Task: estimate the RPBE//rev-vdW-DF2 result for the reaction MoO2(acac)2* + O* → MoO2(CH3C(O)CC(CH3)O)(acac)* + OH* on Mo(110) precovered with 9.1 O per nm² (1.75 nm² cell, acac: acetylacetonate) (remark: the clean surface's cell may differ in width).
Answer: ΔΔE_TS (covered − clean, each vs. gas phase) 2.51 eV

Q: What does rev-vdW-DF2 give for the reaction AlH3(N(CH3)3)* → AlH2(N(CH3)3)* + H* on Al-terminated Al3Ta(110) precovered with 8.6 CH3O per nm² (1.4 nm² cell) (remark: this method missed its lab check on clean surfaces' barriers; the layer has a lower arrangement that the search missed; the surface itself rearranges; the layer rearranges into a higher form than its reference, and a lower one may exist; only an estimate, as no saddle converged; it binds differently on the clean surface; the clean surface's value is doubtful)?
A: The ΔΔE_TS (covered − clean, each vs. gas phase) is 1.64 eV.

Q: What does optB88-vdW//rev-vdW-DF2 give for the dissociation of adsorbed HCOOH into adsorbed COOH and H on CH2CHCH2-precovered Ir(211) (1.8 CH2CHCH2 per nm²) (1.09 nm² cell) (remark: the same calculation in rev-vdW-DF2 missed its lab check on clean surfaces' barriers; the clean surface's value is doubtful)?
A: The ΔΔE_TS (covered − clean, each vs. gas phase) is 0.07 eV.

Task: estimate the optB88-vdW//rev-vdW-DF2 result for the reaction Ru(CH2CHCHCH2)(PhEt)* → Ru(CH2CHCCH2)(PhEt)* + H* on Ru(10-15) precovered with 5.9 NH per nm² (1.69 nm² cell, PhEt: ethylbenzene) (remark: the same calculation in rev-vdW-DF2 missed its lab check on clean surfaces' barriers; the layer rearranges into a higher form than its reference, and a lower one may exist; the search may have missed a lower arrangement of the layer; it binds differently on the clean surface).
Answer: ΔΔE_TS (covered − clean, each vs. gas phase) 2.47 eV

Task: estimate the RPBE//rev-vdW-DF2 result for CH3CH2OH* → CH3CH2O* + H* on Rh(111) with 2.5 Me-amd per nm² (1.57 nm² cell, Me-amd: N,N'-dimethylacetamidinate) (remark: it binds differently on the clean surface; the clean surface's cell may differ in width).
Answer: ΔΔE_TS (covered − clean, each vs. gas phase) 0.36 eV

Task: estimate the r2SCAN+rVV10//rev-vdW-DF2 result for TaI5(ads) → TaI4(ads) + I(ads) on TaSi2(10-12) (Si termination, Si precoverage 11.8 nm⁻²) (1.53 nm² cell) (remark: the same calculation in rev-vdW-DF2 missed its lab check on clean surfaces' barriers; the saddle has no imaginary mode on a rigid slab; the clean surface was searched harder than the layer; the clean surface's value is doubtful).
Answer: ΔΔE_TS (covered − clean, each vs. gas phase) 0.61 eV

Task: estimate the rev-vdW-DF2 result for the Ni(CH2CHCH2)2* → Ni(CH2CHCH2)* + CH2CHCH2* step on Si-terminated NiSi2(111) already holding 5.2 CH2CHCH2* per nm² (1.15 nm² cell) (remark: this method missed its lab check on clean surfaces' barriers; the layer has a lower arrangement that the search missed; the layer rearranges into a higher form than its reference, and a lower one may exist; the search may have missed a lower arrangement of the layer; it binds differently on the clean surface).
Answer: ΔΔE_TS (covered − clean, each vs. gas phase) 2.92 eV

Task: estimate the optB88-vdW//rev-vdW-DF2 result for the reaction SiH3Cl* → SiH3* + Cl* on Si-terminated tetragonal MoSi2(112) precovered with 3.6 (Cp) per nm² (1.65 nm² cell) (remark: the same calculation in rev-vdW-DF2 missed its lab check on clean surfaces' barriers; the barrier may be too high, as the path starts above the reactants' lowest state; the layer rearranges into a higher form than its reference, and a lower one may exist; the search may have missed a lower arrangement of the layer; the clean surface's cell may differ in width).
Answer: ΔΔE_TS (covered − clean, each vs. gas phase) 0.88 eV